Calculated properties

SrAgSb [#11] by r2SCAN+rVV10 → mean Bader basin volume (Sr) 19.8 Å³, mean Bader basin volume (Ag) 23.9 Å³, mean Bader basin volume (Sb) 36.9 Å³
Ba<sub>2</sub>SmUO<sub>6</sub> [#87] by r2SCAN+U → electron density of states mass 5.6 m_e, effective density of conduction states at 300 K 3.3e+20 per cm³, distance to the next conduction band of its spin 0.06 eV, hole density of states mass 35 m_e, effective density of valence states at 300 K 5.1e+21 per cm³, distance to the next valence band of its spin 1.36 eV
Sr<sub>3</sub>GaAlSn<sub>2</sub> [#44] by r²SCAN → volume 31.4 Å³/atom
SrCaPd<sub>2</sub> [#38] by r²SCAN → unscreened plasma energy of free electrons 2.51 eV, least unscreened plasma energy over polarisations 2.17 eV, lowest plasmon 6.38 eV, plasmonic quality −ε1/ε2 at 633 nm 0.20, sunlight absorbed by an opaque piece 47 %, daylight through a 10 nm film 39 %
Mg<sub>2</sub>GeSe<sub>4</sub> [#121] by HSE → calculated band gap 3.03 eV [observed: Mg2GeSe4 (orthorhombic, Pnma): band gap 2.02 eV (single crystal)]
TlPbTiBr<sub>6</sub> [#1] by r2SCAN+U+rVV10 → electrons per atom (filled shells, Ti 3d) 2.4, band centre from the valence band top (filled shells, Ti 3d) -2.09 eV, electrons per atom (filled shells, Br 4p) 5.4, band centre from the valence band top (filled shells, Br 4p) -2.48 eV
GeAs<sub>4</sub>Se<sub>8</sub> [#216] by r2SCAN+rVV10 → electrons per atom (filled shells, Se 4p) 4.3, band centre from the valence band top (filled shells, Se 4p) -2.73 eV
Ti<sub>2</sub>PdPtCu<sub>2</sub>Al<sub>2</sub> [#115] by r²SCAN → states at Fermi level with spin-orbit coupling 0.43 per eV per atom
MnAsSe [#14] by HSE → calculated gap of one spin 1.69 eV
MgZrInAl [Pmmm] by r²SCAN → volume 19.8 Å³/atom
Mg<sub>4</sub>NiRh<sub>3</sub> [#166] by r²SCAN (remark: metallic, and in good metals electrons carry most of the heat) → electronic thermal conductivity by Wiedemann Franz at 300 K 140 W/(m K), bulk over shear modulus 1.95, longitudinal sound speed 5.53 km/s, transverse sound speed 3.05 km/s, mean sound speed 3.40 km/s, Debye temperature 415 K, minimum lattice thermal conductivity 1.1 W/(m K)
RbCu<sub>2</sub>SbBr<sub>6</sub> [#148] by r2SCAN+rVV10 shifted to the HSE06 gap → refractive index at long wavelengths 2.02, electronic permittivity 4.10, refractive index at 589 nm 2.16, birefringence at long wavelengths 0.181, birefringence at 589 nm 0.245, Abbe number 8.9
Ca2TaWN5 [Cmc21] by r²SCAN → electron density of states mass 3.8 m_e, effective density of conduction states at 300 K 1.9e+20 per cm³, distance to the next conduction band 0.00 eV, hole mass 1.7 m_e, hole density of states mass 3.5 m_e, effective density of valence states at 300 K 1.7e+20 per cm³
LiFeF<sub>6</sub> [#102] by r2SCAN+U → formation energy -2.18 eV/atom
Sr2Cu2ZrS5 [C2/m] by r2SCAN shifted to the HSE06 gap → refractive index at long wavelengths 2.72, electronic permittivity 7.39, refractive index at 589 nm 2.93, birefringence at long wavelengths 0.311, birefringence at 589 nm 0.566, onset of direct absorption at 1 per μm 1.17 eV
L1₂-ordered Pt<sub>3</sub>Ag by r²SCAN → mean Bader charge (Pt) -0.12 e, mean Bader charge (Ag) 0.35 e
UOBr<sub>3</sub> [#12] by r2SCAN+rVV10 → sizes of spin moments (with spin-orbit coupling, U) 0.85 μB
YHf5N6 [C2/m] by r²SCAN → permittivity at 633 nm (ε1) -13, permittivity at 633 nm (ε2) 1.4
BaWF<sub>6</sub> [#12] by r2SCAN+U → electron mass (along b) 20 m_e
Rb2Gd4Cu4S9 [C2/m] by r²SCAN → band centre from the valence band top (filled shells, Cu 3d) -1.80 eV, electrons per atom (filled shells, S 3p) 4.9, band centre from the valence band top (filled shells, S 3p) -3.10 eV
Rb<sub>2</sub>Mn<sub>3</sub>Se<sub>4</sub> [#72] by r2SCAN+rVV10 → electron mass (along a) 2.2 m_e, electron mass (along b) 6.5 m_e, electron mass (along c) 9.3 m_e
W<sub>2</sub>MoTe<sub>2</sub>Se<sub>4</sub> [#156] by r2SCAN + SOC → valence spin splitting 420 meV, conduction spin splitting 19 meV
Sr2AgSn3 [Fmmm] by r²SCAN → field gradient Vzz (Ag) 8.86 ×10²¹ V/m², field gradient's asymmetry (Ag) 0.02
Co<sub>2</sub>NiPd<sub>6</sub> [#12] by r2SCAN + SOC → magnetic anisotropy constant 2.08 MJ/m³, magnetic anisotropy energy 0.54 meV per magnetic atom, magnetic anisotropy field 7.8 T, magnetic hardness parameter 2.40, bound on the energy product 90 kJ/m³, spin magnetisation 0.67 T